| Compound | Case | Functional | Remark | Absorption energy (Si taken from solid Si, negative if exothermic) [eV] | Relative energy vs. surface Si [eV] |
|---|---|---|---|---|---|
| subsurface interstitial Si under the N-terminated ε-TaN(10-11) surface | 1.2 Si atoms/nm², most stable site 2.15 to 4.3 Å deep | rev-vdW-DF2 | this method missed its lab check on pure metals; a host atom moved far off its site; metastable, as a structure with a displaced host atom lies over 1 eV lower | 7.41 | 7.78 |